[DFT-PBEsol] Co3Pt4Cu(110) slab in P4/mmm, 9.5 Å thick film: surface formation energy = 2.5 J/m^2
[vdW-DF-C09] Ga4AlN2As3 in Cm: density of states within about 0.4 eV of the Fermi energy = 0.106 states/eV per atom
[DFT-PBEsol] ditin trioxide, Bi dopant on a Sn site (6-fold site) in a sheet, 1/12 substitution (remark: doubtful): CBM depth below vacuum = 5.4 eV
[r2SCAN+D3(BJ)] TiMo3S6Se2 in Pmm2, neutral S antisite on the Se site, 24-atom supercell: density of states within about 0.4 eV of the Fermi energy = 0.316 states/eV per atom
[DFT (LDA)] CoSeBr in P-1, S dopant on a Se site, 1/12 substitution: computed largest spacing between adjacent energy levels near the Fermi level = 0.314 eV, computed occupied-unoccupied gap = 0.314 eV
[DFT-r2SCAN] α-cerium dicarbide(110) slab, 15.7 Å thick film: surface formation energy = 0.8 J/m^2
[MS0] AgCu8In3 in Cm, neutral Cu-site vacancy (site 2 of 4), 36-atom host supercell, chemical potentials taken from the elemental phases (remark: doubtful: it includes the strain energy of another functional's geometry): E_form = 1.0 eV
[DFT-PBEsol] MgZrPtAg in F-43m: density of states within about 0.4 eV of the Fermi energy = 0.629 states/eV per atom
[r2SCAN+D3(BJ)-ATM] Zr6MoRh(100) slab in I4/mmm, 7.0 Å thick film: workfunction = 4.0 eV
[r2SCAN+D3(BJ)] Rb2MgClBr3 in Immm, (100) surface, 5.0 Å film: surface formation energy = 0.2 J/m^2
[DFT-HSE06] AgZn4(100) slab in C2/m, 11.8 Å thick film: density of states within about 0.2 eV of the Fermi energy = 0.224 states/eV per atom
[r2SCAN+SOC] D03-ordered triiron aluminide, Pb dopant on an Al site, with 25% lead: density of states within about 0.4 eV of the Fermi energy = 0.730 states/eV per atom, cell spin magnetic moment = 30.47 μB, largest on-site spin moment = 2.720 μB, maximum absolute local orbital moment = 0.074 μB
[DFT-PBEsol] Hf6TiC5N2 in Cm, neutral Hf-site vacancy (site 4 of 6), 42-atom supercell: density of states within about 0.4 eV of the Fermi energy = 0.276 states/eV per atom
[DFT-HSE06] BaRhAg2In4(11-20) slab in R-3m, 11.5 Å thick film: workfunction = 3.7 eV
[SOGGA] BaMnRhP2 in I-4m2, (100) surface, 5.9 Å film: net magnetization = 0.4 Bohr magnetons per atom
[DFT (LDA)] YNiGa2 in Cmcm (remark: doubtful: it includes the strain energy of another functional's geometry): E_form = -0.7 eV atom⁻¹
[DFT-HSE06] ordered Hf0.25Zr0.75N in P-6m2, neutral N-site vacancy (next to 6 Zr), 32-atom host supercell, chemical potentials taken from the elemental phases (remark: doubtful: it includes the strain energy of another functional's geometry): E_form = 3.6 eV
[HSE12s] MgLa2Pt3Zn4 in P-4m2: density of states within about 0.4 eV of the Fermi energy = 0.445 states/eV per atom
[DFT (LDA)] ScSbSe2Te in Cm, sheet, 1 layer (remark: doubtful): ionisation energy = 5.0 eV
[DFT-r2SCAN] Mg3In2Ga in Cmmm: atomic volume = 21 Å³ per atom
[DFT-PBEsol] K2ScRuO6 in Fm-3m, neutral Sc-on-Ru antisite, 40-atom cell, from the pure elements: E_form = -0.6 eV
[MS-B86bl] Ca5InSi2 in Fmmm: density of states within about 0.4 eV of the Fermi energy = 0.562 states/eV per atom
[DFT-PBEsol] ordered GeS0.5Te0.5(11-20) slab in R3m, 6.0 Å thick film: CBM depth below vacuum = 4.3 eV
[DFT-r2SCAN] Ba4SbTe2Br(100) slab in I4/mmm, 13.8 Å thick film: surface formation energy = 0.3 J/m^2